Relaxed structures from a DFT study of these cases:
- HfCl4 adsorbed on a full inhibitor layer of imidazole (bound by imidazole + OH* → C3H3N2* + H2O; 3.3 per nm²) on amorphous HfO2 with 6.7 OH per nm²
- the reaction HfCl4 → HfCl3* + Cl* at a full inhibitor layer of imidazole (bound by imidazole + OH* → C3H3N2* + H2O; 3.3 per nm²) on amorphous HfO2 with 6.7 OH per nm²
- the reaction O-H* + HfCl4 → O-HfCl3* + HCl at a full inhibitor layer of imidazole (bound by imidazole + OH* → C3H3N2* + H2O; 3.3 per nm²) on amorphous HfO2 with 6.7 OH per nm²
- the reaction [C3H3N2]H* + HfCl4 → [C3H3N2]HfCl3* + HCl at a full inhibitor layer of imidazole (bound by imidazole + OH* → C3H3N2* + H2O; 3.3 per nm²) on amorphous HfO2 with 6.7 OH per nm²
- HfCl4 adsorbed on a full inhibitor layer of imidazole (bound by imidazole + OH* → C3H3N2* + H2O; 3.3 per nm²), less one molecule per cell, on amorphous HfO2 with 6.7 OH per nm²
- the reaction HfCl4 → HfCl3* + Cl* at a full inhibitor layer of imidazole (bound by imidazole + OH* → C3H3N2* + H2O; 3.3 per nm²), less one molecule per cell, on amorphous HfO2 with 6.7 OH per nm²
- the reaction O-H* + HfCl4 → O-HfCl3* + HCl at a full inhibitor layer of imidazole (bound by imidazole + OH* → C3H3N2* + H2O; 3.3 per nm²), less one molecule per cell, on amorphous HfO2 with 6.7 OH per nm²
- the reaction [C3H3N2]* + HfCl4 → Cl* + [C3H3N2]HfCl3* at a full inhibitor layer of imidazole (bound by imidazole + OH* → C3H3N2* + H2O; 3.3 per nm²), less one molecule per cell, on amorphous HfO2 with 6.7 OH per nm²

They can include metastable forms and reference structures, such as a clean host or a free molecule. Learned potentials proposed many of the starting structures, and made any amorphous part.

A slab (C12Cl4H22Hf29N8O59), relaxed in r2SCAN+rVV10 with the first 49 atoms held:
134
Lattice="11.0452 0 0 -0.3012 10.8186 0 0 0 30" pbc="T T F"
H 3.936 6.808 6
O 4.147 7.473 6.655
H 0.503 1.544 7.021
H 2.618 3.776 7.005
O 1.034 0.885 7.479
O 1.971 3.436 7.627
H 6.892 8.544 7.691
O 1.544 9.102 7.87
O 9.528 8.735 8.066
Hf 3.057 7.979 8.209
H 4.377 10.627 8.22
O 2.018 6.307 8.3
O 4.565 9.685 8.312
O 6.901 8.257 8.61
Hf -0.088 9.996 8.559
O 10.165 4.413 8.75
Hf 2.333 1.742 8.914
O 4.261 1.958 8.916
Hf 1.026 4.792 8.981
H 6.879 6.044 8.958
O 9.872 0.572 9.287
O 6.962 5.309 9.578
O 7.571 2.533 9.751
Hf 8.725 8.243 9.782
O 1.72 0.124 9.932
Hf 5.617 9.168 10.042
O 1.548 3.061 10.13
Hf 8.717 4.309 10.109
O 3.958 7.954 10.117
Hf 5.618 2.347 10.356
O 9.403 6.454 10.389
O 10.53 9.066 10.431
O 5.564 0.263 10.567
Hf 8.797 1.012 10.78
O 7.66 9.826 10.836
O 0.983 5.385 10.872
O 5.046 4.194 10.951
O 6.887 7.56 10.973
O 9.74 2.813 11.216
Hf 6.206 5.764 11.69
O 1.466 8.172 11.661
Hf 0.733 10.249 11.7
Hf -0.152 6.857 11.828
Hf 0.517 3.438 11.92
O 7.726 4.499 11.956
O 4.279 2.079 12.061
O 6.846 1.814 12.203
Hf 3.387 7.977 12.179
O 5.192 9.052 12.168
O 9.99 0.178 12.252
O 1.033 1.47 12.368
O 4.152 6.155 12.356
O 10.273 5.025 12.594
O 2.794 10.227 12.614
Hf 5.205 0.358 12.704
Hf 4.051 3.951 12.803
O 9.401 8.099 12.803
Hf 7.382 8.697 12.771
O 2.067 4.109 13.135
O 6.748 6.892 13.46
Hf 7.445 3.194 13.572
O 5.804 4.419 13.573
O 6.681 10.458 13.56
O 0.439 9.831 13.758
O 0.403 6.823 13.892
Hf 10.754 1.037 13.997
O -0.029 3.097 14.142
O 8.838 1.779 14.301
O 2.991 8.139 14.263
O 3.868 2.764 14.546
Hf 10.27 5.105 14.581
Hf 2.282 10.125 14.63
O 4.405 0.16 14.704
O 6.421 1.972 14.842
O 8.282 4.701 14.816
Hf 10.087 8.571 14.795
O 7.91 8.701 14.867
Hf 1.939 3.255 15.02
O 1.588 1.143 15.097
H 5.427 5.235 15.137
Hf 7.846 0.255 15.21
O 3.332 5.158 15.294
Hf 7.464 6.606 15.344
Hf 1.987 6.665 15.269
O 9.555 10.521 15.33
O 9.476 6.774 15.549
O 0.857 4.901 15.717
Hf 4.83 1.742 16.021
O 5.693 5.652 15.993
O 0.834 8.28 16.042
H 5.492 8.546 16.314
H 7.393 3.935 16.532
H 3.673 9.297 16.595
O 6.464 0.453 16.711
O 3.066 3.088 16.852
Hf 3.999 5.099 17.242
C 6.1 8.433 17.205
O 2.605 6.694 17.259
N 7.086 7.516 17.293
C 3.117 9.926 17.281
C 7.014 3.421 17.395
N 3.664 0.422 17.451
H 6.031 10.634 17.485
N 5.651 3.34 17.65
H 2.628 2.948 17.712
Hf 0.925 7.691 18.137
N 7.778 2.778 18.244
Cl 10.565 5.766 18.292
N 6.004 9.222 18.268
Cl 10.219 9.345 18.253
N 2.359 9.416 18.262
C 7.643 7.718 18.528
C 3.004 0.752 18.605
C 5.621 2.563 18.824
N 5.111 6.134 18.944
H 8.467 7.121 18.877
H 2.973 1.743 19.022
C 6.979 8.762 19.118
C 2.103 10.453 19.106
C 6.904 2.237 19.154
Cl 2.758 4.334 19.321
H 3.743 7.742 19.309
H 4.713 2.411 19.373
H 6.682 4.748 19.472
C 4.501 7.068 19.66
C 6.01 5.519 19.8
H 7.251 1.658 19.996
H 1.485 10.332 19.978
H 7.16 9.224 20.075
Cl 1.346 7.613 20.509
N 4.942 7.05 20.921
C 5.905 6.075 21.035
H 4.596 7.651 21.649
H 6.439 5.892 21.949

A slab (C12Cl3H21Hf29N8O59), relaxed in r2SCAN+rVV10 with the first 49 atoms held:
132
Lattice="11.0452 0 0 -0.3012 10.8186 0 0 0 30" pbc="T T F"
H 3.936 6.808 6
O 4.147 7.473 6.655
H 0.503 1.544 7.021
H 2.618 3.776 7.005
O 1.034 0.885 7.479
O 1.971 3.436 7.627
H 6.892 8.544 7.691
O 1.544 9.102 7.87
O 9.528 8.735 8.066
Hf 3.057 7.979 8.209
H 4.377 10.627 8.22
O 2.018 6.307 8.3
O 4.565 9.685 8.312
O 6.901 8.257 8.61
Hf -0.088 9.996 8.559
O 10.165 4.413 8.75
Hf 2.333 1.742 8.914
O 4.261 1.958 8.916
Hf 1.026 4.792 8.981
H 6.879 6.044 8.958
O 9.872 0.572 9.287
O 6.962 5.309 9.578
O 7.571 2.533 9.751
Hf 8.725 8.243 9.782
O 1.72 0.124 9.932
Hf 5.617 9.168 10.042
O 1.548 3.061 10.13
Hf 8.717 4.309 10.109
O 3.958 7.954 10.117
Hf 5.618 2.347 10.356
O 9.403 6.454 10.389
O 10.53 9.066 10.431
O 5.564 0.263 10.567
Hf 8.797 1.012 10.78
O 7.66 9.826 10.836
O 0.983 5.385 10.872
O 5.046 4.194 10.951
O 6.887 7.56 10.973
O 9.74 2.813 11.216
Hf 6.206 5.764 11.69
O 1.466 8.172 11.661
Hf 0.733 10.249 11.7
Hf -0.152 6.857 11.828
Hf 0.517 3.438 11.92
O 7.726 4.499 11.956
O 4.279 2.079 12.061
O 6.846 1.814 12.203
Hf 3.387 7.977 12.179
O 5.192 9.052 12.168
O 9.937 0.184 12.28
O 0.984 1.477 12.348
O 4.197 6.132 12.354
O 10.284 5.031 12.599
O 2.793 10.193 12.574
Hf 5.16 0.31 12.668
Hf 7.393 8.701 12.733
Hf 4.054 3.964 12.848
O 9.409 8.107 12.791
O 2.079 3.966 13.11
O 6.799 6.884 13.463
O 6.711 10.454 13.485
Hf 7.478 3.16 13.566
O 5.823 4.356 13.662
O 0.434 9.908 13.71
O 0.38 6.857 13.908
Hf 10.774 1.073 13.994
O -0.043 3.156 14.2
O 3.019 8.096 14.243
O 8.849 1.782 14.331
Hf 10.286 5.161 14.588
O 4.156 10.814 14.625
O 3.876 2.717 14.743
Hf 10.182 8.596 14.741
Hf 2.217 10.044 14.739
O 8.301 4.764 14.814
O 6.439 1.843 14.864
O 7.93 8.744 14.863
O 3.251 5.117 15.014
H 5.735 5.116 14.959
Hf 7.91 0.149 15.145
O 1.561 1.208 15.076
Hf 1.896 3.315 15.068
Hf 7.522 6.707 15.346
Hf 1.985 6.792 15.437
O 9.617 10.519 15.368
O 9.527 6.846 15.648
O 0.823 4.998 15.819
O 0.975 8.613 15.82
Hf 4.848 1.477 15.922
O 5.82 5.619 15.867
O 6.535 0.067 16.649
H 7.444 3.826 16.619
Hf 4.133 4.995 16.869
N 2.843 10.671 16.932
O 2.788 3.327 17.063
O 3.061 6.624 17.082
H 4.505 9.369 17.15
N 5.571 3.153 17.417
C 6.943 3.23 17.364
N 7.163 7.657 17.393
H 6.35 10.542 17.543
H 1.351 0.851 17.584
C 3.675 9.854 17.629
H 5.059 7.486 17.736
H 9.156 8.361 17.837
C 2.192 0.243 17.871
H 2.285 3.255 17.882
C 6.011 7.892 18.04
C 8.11 8.386 18.095
N 7.573 2.49 18.253
C 5.343 2.245 18.468
H 4.358 2.064 18.875
N 3.356 9.729 18.91
C 6.576 1.876 18.958
N 4.425 5.278 19.077
N 6.138 8.714 19.095
C 7.488 9.021 19.134
C 2.206 10.492 19.064
H 2.914 6.753 19.41
H 6.303 4.28 19.513
C 5.63 5.083 19.746
C 3.862 6.331 19.701
H 6.786 1.226 19.792
H 7.906 9.625 19.922
H 1.719 10.57 20.02
C 5.756 6.039 20.702
N 4.632 6.836 20.663
Hf 4.567 9.067 20.814
Cl 4.778 0.59 21.32
H 6.553 6.231 21.4
Cl 2.469 8.633 21.814
Cl 6.346 8.838 22.355

A slab (C9Cl4H20Hf29N6O60), relaxed in r2SCAN+rVV10 with the first 49 atoms held:
128
Lattice="11.0452 0 0 -0.3012 10.8186 0 0 0 30" pbc="T T F"
H 3.936 6.808 6
O 4.147 7.473 6.655
H 0.503 1.544 7.021
H 2.618 3.776 7.005
O 1.034 0.885 7.479
O 1.971 3.436 7.627
H 6.892 8.544 7.691
O 1.544 9.102 7.87
O 9.528 8.735 8.066
Hf 3.057 7.979 8.209
H 4.377 10.627 8.22
O 2.018 6.307 8.3
O 4.565 9.685 8.312
O 6.901 8.257 8.61
Hf -0.088 9.996 8.559
O 10.165 4.413 8.75
Hf 2.333 1.742 8.914
O 4.261 1.958 8.916
Hf 1.026 4.792 8.981
H 6.879 6.044 8.958
O 9.872 0.572 9.287
O 6.962 5.309 9.578
O 7.571 2.533 9.751
Hf 8.725 8.243 9.782
O 1.72 0.124 9.932
Hf 5.617 9.168 10.042
O 1.548 3.061 10.13
Hf 8.717 4.309 10.109
O 3.958 7.954 10.117
Hf 5.618 2.347 10.356
O 9.403 6.454 10.389
O 10.53 9.066 10.431
O 5.564 0.263 10.567
Hf 8.797 1.012 10.78
O 7.66 9.826 10.836
O 0.983 5.385 10.872
O 5.046 4.194 10.951
O 6.887 7.56 10.973
O 9.74 2.813 11.216
Hf 6.206 5.764 11.69
O 1.466 8.172 11.661
Hf 0.733 10.249 11.7
Hf -0.152 6.857 11.828
Hf 0.517 3.438 11.92
O 7.726 4.499 11.956
O 4.279 2.079 12.061
O 6.846 1.814 12.203
Hf 3.387 7.977 12.179
O 5.192 9.052 12.168
O 9.928 0.165 12.279
O 0.969 1.463 12.329
O 4.189 6.124 12.328
O 10.281 5.027 12.578
O 2.803 10.186 12.568
Hf 5.149 0.304 12.666
Hf 7.386 8.702 12.743
Hf 4.047 4.009 12.826
O 9.398 8.092 12.789
O 2.091 3.859 13.115
O 6.768 6.881 13.467
O 6.684 10.449 13.513
Hf 7.506 3.151 13.559
O 5.822 4.318 13.628
O 0.436 9.894 13.709
O 0.383 6.855 13.9
Hf 10.781 1.058 13.979
O -0.072 3.153 14.19
O 8.863 1.743 14.315
O 3.032 8.099 14.259
O 4.445 0.024 14.644
Hf 10.272 5.166 14.562
Hf 10.184 8.567 14.741
Hf 2.217 10.014 14.739
O 8.299 4.737 14.802
O 6.484 1.9 14.883
H 5.788 4.993 14.938
O 3.244 5.178 14.883
O 7.93 8.736 14.862
O 1.564 1.216 15.043
O 3.901 2.851 15.077
Hf 1.859 3.288 15.092
Hf 7.955 0.125 15.151
Hf 7.49 6.647 15.341
O 9.645 10.503 15.378
Hf 2.014 6.758 15.476
O 9.5 6.821 15.629
O 0.789 5.023 15.797
O 0.969 8.58 15.822
O 5.859 5.459 15.864
Hf 4.981 1.445 15.975
Hf 4.112 4.755 16.738
O 6.743 0.242 16.777
N 2.72 10.605 16.909
O 3.057 6.388 17.132
O 2.388 3.54 17.154
H 4.623 9.671 17.166
N 7.142 7.573 17.369
O 5.019 2.846 17.493
H 1.218 0.737 17.559
H 1.696 4.079 17.558
C 3.808 10.215 17.609
H 6.916 0.233 17.742
H 5.042 7.712 17.72
C 2.172 0.332 17.844
H 9.225 7.938 17.806
C 6.041 8.001 18.012
C 8.199 8.134 18.07
H 5.309 2.708 18.403
H 6.997 4.287 18.662
N 5.06 5.224 18.767
N 3.714 10.499 18.913
C 2.78 0.265 19.067
N 6.311 8.792 19.066
C 7.694 8.864 19.1
C 6.306 4.868 19.248
H 3.509 6.399 19.648
Cl 6.897 1.063 19.671
C 4.475 5.932 19.722
H 8.211 9.416 19.864
H 2.44 0.603 20.03
C 6.456 5.374 20.503
Hf 5.14 10.091 20.654
N 5.288 6.037 20.78
H 7.268 5.323 21.207
Cl 3.409 8.522 21.237
H 5.088 6.609 21.59
Cl 4.467 1 21.939
Cl 6.683 9.192 22.221

A slab (C9Cl4H20Hf29N6O60), relaxed in r2SCAN+rVV10 with the first 49 atoms held:
128
Lattice="11.0452 0 0 -0.3012 10.8186 0 0 0 30" pbc="T T F"
H 3.936 6.808 6
O 4.147 7.473 6.655
H 0.503 1.544 7.021
H 2.618 3.776 7.005
O 1.034 0.885 7.479
O 1.971 3.436 7.627
H 6.892 8.544 7.691
O 1.544 9.102 7.87
O 9.528 8.735 8.066
Hf 3.057 7.979 8.209
H 4.377 10.627 8.22
O 2.018 6.307 8.3
O 4.565 9.685 8.312
O 6.901 8.257 8.61
Hf -0.088 9.996 8.559
O 10.165 4.413 8.75
Hf 2.333 1.742 8.914
O 4.261 1.958 8.916
Hf 1.026 4.792 8.981
H 6.879 6.044 8.958
O 9.872 0.572 9.287
O 6.962 5.309 9.578
O 7.571 2.533 9.751
Hf 8.725 8.243 9.782
O 1.72 0.124 9.932
Hf 5.617 9.168 10.042
O 1.548 3.061 10.13
Hf 8.717 4.309 10.109
O 3.958 7.954 10.117
Hf 5.618 2.347 10.356
O 9.403 6.454 10.389
O 10.53 9.066 10.431
O 5.564 0.263 10.567
Hf 8.797 1.012 10.78
O 7.66 9.826 10.836
O 0.983 5.385 10.872
O 5.046 4.194 10.951
O 6.887 7.56 10.973
O 9.74 2.813 11.216
Hf 6.206 5.764 11.69
O 1.466 8.172 11.661
Hf 0.733 10.249 11.7
Hf -0.152 6.857 11.828
Hf 0.517 3.438 11.92
O 7.726 4.499 11.956
O 4.279 2.079 12.061
O 6.846 1.814 12.203
Hf 3.387 7.977 12.179
O 5.192 9.052 12.168
O 9.96 0.195 12.268
O 1.01 1.489 12.366
O 4.178 6.137 12.35
O 10.276 5.031 12.59
O 2.774 10.19 12.595
Hf 5.169 0.317 12.685
Hf 7.383 8.706 12.745
Hf 4.045 3.952 12.822
O 9.403 8.1 12.786
O 2.07 4.073 13.16
O 6.774 6.889 13.453
O 6.676 10.456 13.522
Hf 7.458 3.18 13.574
O 5.802 4.373 13.606
O 0.409 9.889 13.698
O 0.397 6.869 13.906
Hf 10.776 1.067 14.005
O -0.036 3.137 14.209
O 3.006 8.08 14.244
O 8.854 1.767 14.318
Hf 10.261 5.146 14.569
O 4.393 0.022 14.669
O 3.839 2.779 14.742
Hf 10.135 8.597 14.75
Hf 2.185 10.045 14.686
O 6.466 1.893 14.839
O 7.924 8.746 14.837
O 8.283 4.711 14.863
O 1.586 1.157 15.115
Hf 1.904 3.318 15.112
H 5.455 5.327 15.054
Hf 7.899 0.18 15.173
O 3.291 5.231 15.282
Hf 7.489 6.644 15.33
Hf 1.93 6.788 15.405
O 9.607 10.525 15.369
O 9.507 6.82 15.588
O 0.802 5.035 15.745
O 0.966 8.624 15.83
Hf 4.887 1.546 15.93
O 5.706 5.713 15.934
H 3.711 9.104 16.654
O 6.606 0.399 16.763
O 2.494 3.522 17.127
Hf 4.082 5.024 17.158
O 5.059 3.105 17.336
O 2.846 6.758 17.339
N 7.29 7.643 17.272
H 5.188 7.961 17.329
N 3.738 0.266 17.406
H 7.462 4.265 17.415
C 3.284 9.748 17.412
H 6.204 10.582 17.528
H 1.79 3.801 17.738
C 6.162 8.255 17.691
H 9.332 7.985 17.857
C 8.303 8.29 17.948
H 5.605 3.017 18.124
C 7.215 4.87 18.275
N 2.693 9.292 18.525
C 3.208 0.69 18.606
N 6.002 5.329 18.582
N 6.364 9.242 18.559
Cl 0.259 5.455 18.709
C 7.729 9.254 18.736
H 3.17 1.733 18.87
H 9.126 5.157 19.119
N 8.117 5.278 19.181
Hf 1.995 7.232 19.155
C 2.466 10.414 19.289
H 8.207 9.938 19.42
Cl 3.266 4.941 19.612
C 6.163 6.08 19.727
Cl 0.037 8.461 19.759
C 7.477 6.065 20.097
H 5.339 6.576 20.21
H 1.997 10.348 20.254
H 8 6.541 20.907
Cl 3.073 7.698 21.207

A slab (C9H20Hf28N6O60), relaxed in r2SCAN+rVV10 with the first 49 atoms held:
123
Lattice="11.0452 0 0 -0.3012 10.8186 0 0 0 30" pbc="T T F"
H 3.936 6.808 6
O 4.147 7.473 6.655
H 0.503 1.544 7.021
H 2.618 3.776 7.005
O 1.034 0.885 7.479
O 1.971 3.436 7.627
H 6.892 8.544 7.691
O 1.544 9.102 7.87
O 9.528 8.735 8.066
Hf 3.057 7.979 8.209
H 4.377 10.627 8.22
O 2.018 6.307 8.3
O 4.565 9.685 8.312
O 6.901 8.257 8.61
Hf -0.088 9.996 8.559
O 10.165 4.413 8.75
Hf 2.333 1.742 8.914
O 4.261 1.958 8.916
Hf 1.026 4.792 8.981
H 6.879 6.044 8.958
O 9.872 0.572 9.287
O 6.962 5.309 9.578
O 7.571 2.533 9.751
Hf 8.725 8.243 9.782
O 1.72 0.124 9.932
Hf 5.617 9.168 10.042
O 1.548 3.061 10.13
Hf 8.717 4.309 10.109
O 3.958 7.954 10.117
Hf 5.618 2.347 10.356
O 9.403 6.454 10.389
O 10.53 9.066 10.431
O 5.564 0.263 10.567
Hf 8.797 1.012 10.78
O 7.66 9.826 10.836
O 0.983 5.385 10.872
O 5.046 4.194 10.951
O 6.887 7.56 10.973
O 9.74 2.813 11.216
Hf 6.206 5.764 11.69
O 1.466 8.172 11.661
Hf 0.733 10.249 11.7
Hf -0.152 6.857 11.828
Hf 0.517 3.438 11.92
O 7.726 4.499 11.956
O 4.279 2.079 12.061
O 6.846 1.814 12.203
Hf 3.387 7.977 12.179
O 5.192 9.052 12.168
O 9.947 0.159 12.27
O 0.984 1.465 12.327
O 4.189 6.129 12.336
O 10.273 5.022 12.567
O 2.823 10.192 12.575
Hf 5.108 0.292 12.677
Hf 7.373 8.71 12.749
Hf 4.054 3.996 12.836
O 9.394 8.096 12.785
O 2.09 3.901 13.114
Hf 7.515 3.152 13.539
O 6.771 6.885 13.454
O 6.649 10.453 13.538
O 5.835 4.338 13.624
O 0.448 9.898 13.715
O 0.396 6.839 13.879
Hf 10.794 1.056 13.973
O -0.056 3.145 14.177
O 8.876 1.742 14.276
O 3.018 8.116 14.264
Hf 10.291 5.149 14.549
O 4.416 0.081 14.713
Hf 10.163 8.58 14.731
O 8.319 4.719 14.801
Hf 2.214 10.016 14.783
O 6.539 1.953 14.932
H 5.769 5.01 14.932
O 3.247 5.21 14.906
O 7.929 8.737 14.87
O 1.575 1.223 15.042
O 3.911 2.851 14.974
Hf 7.95 0.158 15.15
Hf 1.883 3.282 15.08
Hf 7.53 6.602 15.312
Hf 1.968 6.781 15.444
O 9.642 10.516 15.38
O 9.53 6.807 15.59
O 0.792 5.005 15.799
O 0.92 8.566 15.817
O 5.852 5.481 15.858
Hf 5.011 1.532 16.001
Hf 4.085 4.878 16.75
O 6.783 0.371 16.812
N 2.521 10.472 17
O 2.433 3.558 17.147
O 2.984 6.471 17.129
H 5.33 8.066 17.209
H 0.785 0.089 17.438
N 7.351 7.395 17.369
O 5.024 3.01 17.505
H 1.702 4.076 17.509
H 4.577 10.219 17.531
H 6.48 10.56 17.582
C 6.303 8.189 17.673
C 3.654 10.748 17.722
C 1.811 0.134 17.768
H 9.378 7.458 18.08
C 8.392 7.89 18.129
H 4.695 2.671 18.35
N 6.582 9.144 18.558
N 4.91 5.498 18.825
N 3.712 0.549 18.892
C 2.365 0.685 18.913
C 7.912 8.946 18.857
H 6.599 4.204 19.088
H 3.664 7.184 19.196
C 6.068 5.07 19.443
C 4.516 6.585 19.471
H 8.432 9.58 19.559
H 1.857 1.184 19.725
C 6.366 5.914 20.467
N 5.363 6.856 20.474
H 5.339 7.696 21.028
H 7.185 5.944 21.162

A slab (C9Cl4H20Hf29N6O60), relaxed in r2SCAN+rVV10 with the first 49 atoms held:
128
Lattice="11.0452 0 0 -0.3012 10.8186 0 0 0 30" pbc="T T F"
H 3.936 6.808 6
O 4.147 7.473 6.655
H 0.503 1.544 7.021
H 2.618 3.776 7.005
O 1.034 0.885 7.479
O 1.971 3.436 7.627
H 6.892 8.544 7.691
O 1.544 9.102 7.87
O 9.528 8.735 8.066
Hf 3.057 7.979 8.209
H 4.377 10.627 8.22
O 2.018 6.307 8.3
O 4.565 9.685 8.312
O 6.901 8.257 8.61
Hf -0.088 9.996 8.559
O 10.165 4.413 8.75
Hf 2.333 1.742 8.914
O 4.261 1.958 8.916
Hf 1.026 4.792 8.981
H 6.879 6.044 8.958
O 9.872 0.572 9.287
O 6.962 5.309 9.578
O 7.571 2.533 9.751
Hf 8.725 8.243 9.782
O 1.72 0.124 9.932
Hf 5.617 9.168 10.042
O 1.548 3.061 10.13
Hf 8.717 4.309 10.109
O 3.958 7.954 10.117
Hf 5.618 2.347 10.356
O 9.403 6.454 10.389
O 10.53 9.066 10.431
O 5.564 0.263 10.567
Hf 8.797 1.012 10.78
O 7.66 9.826 10.836
O 0.983 5.385 10.872
O 5.046 4.194 10.951
O 6.887 7.56 10.973
O 9.74 2.813 11.216
Hf 6.206 5.764 11.69
O 1.466 8.172 11.661
Hf 0.733 10.249 11.7
Hf -0.152 6.857 11.828
Hf 0.517 3.438 11.92
O 7.726 4.499 11.956
O 4.279 2.079 12.061
O 6.846 1.814 12.203
Hf 3.387 7.977 12.179
O 5.192 9.052 12.168
O 9.962 0.176 12.243
O 0.993 1.477 12.341
O 4.188 6.127 12.34
O 10.281 5.031 12.57
O 2.802 10.201 12.576
Hf 5.152 0.3 12.665
Hf 4.047 3.985 12.84
O 9.381 8.102 12.812
Hf 7.366 8.705 12.779
O 2.077 3.946 13.118
O 6.763 6.865 13.453
Hf 7.487 3.139 13.564
O 6.695 10.46 13.582
O 5.817 4.316 13.658
O 0.449 9.893 13.701
O 0.396 6.854 13.885
Hf 10.761 1.052 13.962
O -0.064 3.145 14.178
O 3.035 8.122 14.248
O 8.846 1.751 14.321
Hf 10.299 5.148 14.55
O 4.468 0.023 14.621
O 8.317 4.735 14.745
Hf 10.173 8.571 14.738
Hf 2.218 10.071 14.741
O 3.858 2.764 14.889
O 3.275 5.193 14.935
O 7.862 8.666 14.941
O 6.504 1.919 14.993
H 5.776 4.962 14.981
O 1.542 1.207 15.057
Hf 1.873 3.287 15.066
O 9.579 10.462 15.237
Hf 7.89 0.206 15.253
Hf 7.545 6.587 15.304
Hf 1.98 6.812 15.421
O 9.542 6.797 15.611
O 0.811 5.022 15.782
O 0.977 8.628 15.81
O 5.886 5.433 15.909
Hf 4.877 1.458 15.991
Hf 4.058 4.931 16.793
O 6.537 0.224 16.92
N 3.234 0.006 16.963
H 4.119 9.04 16.989
O 2.423 3.587 17.142
H 7.097 4.191 17.127
O 2.981 6.53 17.107
H 5.842 8.525 17.108
O 5.007 3.049 17.403
H 1.681 4.113 17.474
N 7.435 7.184 17.489
C 3.403 9.65 17.516
H 1.696 1.311 17.723
C 6.655 8.217 17.742
Cl 9.34 0.767 17.816
Cl 8.131 3.784 17.8
C 2.268 0.415 17.879
H 4.92 2.763 18.325
H 9.168 6.439 18.521
C 8.389 7.18 18.491
N 2.838 9.315 18.652
Hf 7.229 0.2 18.809
N 7.026 8.904 18.843
N 4.742 5.523 18.95
C 1.932 10.32 18.891
H 3.623 7.37 19.071
C 8.14 8.22 19.329
C 4.32 6.659 19.501
Cl 5.226 1.125 19.741
H 6.112 4.016 19.67
H 1.304 10.32 19.769
C 5.611 4.948 19.861
H 8.656 8.559 20.21
N 4.89 6.82 20.703
Cl 8.285 0.358 20.973
C 5.712 5.747 20.956
H 4.743 7.621 21.295
H 6.282 5.652 21.863

A slab (C9Cl3H19Hf29N6O60), relaxed in r2SCAN+rVV10 with the first 49 atoms held:
126
Lattice="11.0452 0 0 -0.3012 10.8186 0 0 0 30" pbc="T T F"
H 3.936 6.808 6
O 4.147 7.473 6.655
H 0.503 1.544 7.021
H 2.618 3.776 7.005
O 1.034 0.885 7.479
O 1.971 3.436 7.627
H 6.892 8.544 7.691
O 1.544 9.102 7.87
O 9.528 8.735 8.066
Hf 3.057 7.979 8.209
H 4.377 10.627 8.22
O 2.018 6.307 8.3
O 4.565 9.685 8.312
O 6.901 8.257 8.61
Hf -0.088 9.996 8.559
O 10.165 4.413 8.75
Hf 2.333 1.742 8.914
O 4.261 1.958 8.916
Hf 1.026 4.792 8.981
H 6.879 6.044 8.958
O 9.872 0.572 9.287
O 6.962 5.309 9.578
O 7.571 2.533 9.751
Hf 8.725 8.243 9.782
O 1.72 0.124 9.932
Hf 5.617 9.168 10.042
O 1.548 3.061 10.13
Hf 8.717 4.309 10.109
O 3.958 7.954 10.117
Hf 5.618 2.347 10.356
O 9.403 6.454 10.389
O 10.53 9.066 10.431
O 5.564 0.263 10.567
Hf 8.797 1.012 10.78
O 7.66 9.826 10.836
O 0.983 5.385 10.872
O 5.046 4.194 10.951
O 6.887 7.56 10.973
O 9.74 2.813 11.216
Hf 6.206 5.764 11.69
O 1.466 8.172 11.661
Hf 0.733 10.249 11.7
Hf -0.152 6.857 11.828
Hf 0.517 3.438 11.92
O 7.726 4.499 11.956
O 4.279 2.079 12.061
O 6.846 1.814 12.203
Hf 3.387 7.977 12.179
O 5.192 9.052 12.168
O 9.963 0.162 12.252
O 0.987 1.472 12.344
O 4.189 6.128 12.331
O 10.281 5.026 12.57
O 2.795 10.194 12.578
Hf 5.156 0.303 12.658
Hf 4.044 3.998 12.832
O 9.4 8.108 12.811
Hf 7.384 8.701 12.766
O 2.081 3.905 13.117
O 6.794 6.862 13.447
Hf 7.488 3.15 13.559
O 5.817 4.333 13.638
O 6.694 10.453 13.551
O 0.44 9.901 13.717
O 0.413 6.848 13.885
Hf 10.771 1.05 13.972
O 8.85 1.741 14.232
O -0.061 3.137 14.192
O 3.041 8.118 14.255
Hf 10.307 5.148 14.55
O 4.466 0.038 14.608
Hf 2.229 10.059 14.742
O 8.325 4.724 14.785
Hf 10.177 8.59 14.753
H 5.758 5.062 14.916
O 3.263 5.194 14.889
O 7.896 8.687 14.917
O 6.506 1.911 14.966
O 3.89 2.809 14.969
O 1.571 1.203 15.063
Hf 1.873 3.281 15.08
Hf 7.897 0.222 15.197
Hf 7.553 6.59 15.307
O 9.588 10.505 15.35
Hf 1.994 6.794 15.437
O 9.561 6.802 15.585
O 0.811 5.012 15.79
O 5.852 5.533 15.841
O 0.984 8.621 15.821
Hf 4.905 1.441 15.995
Hf 4.101 4.864 16.731
O 6.599 0.19 16.883
H 4.199 8.982 16.937
N 3.003 10.763 16.966
O 2.43 3.559 17.144
O 2.994 6.431 17.115
H 6.004 8.611 17.268
Cl 8.84 2.037 17.524
O 5.03 2.973 17.455
H 1.713 4.1 17.503
N 7.601 7.23 17.506
C 3.499 9.588 17.495
C 6.932 8.347 17.744
H 1.808 1.255 17.797
C 2.385 0.357 17.93
H 9.502 6.554 18.262
C 8.749 7.323 18.279
H 4.901 2.757 18.387
N 7.563 9.174 18.602
Hf 7.431 0.461 18.687
N 5.037 5.531 18.734
N 2.995 9.257 18.661
C 2.103 10.264 18.945
H 6.683 4.182 19.049
C 8.728 8.499 18.958
H 3.832 7.283 19.1
C 6.156 5.057 19.39
C 4.66 6.636 19.367
H 9.435 8.932 19.643
Cl 5.474 1.025 19.87
H 1.528 10.267 19.858
C 6.451 5.884 20.429
N 5.496 6.873 20.392
Cl 8.897 0.56 20.59
H 5.429 7.667 21.008
H 7.24 5.871 21.159
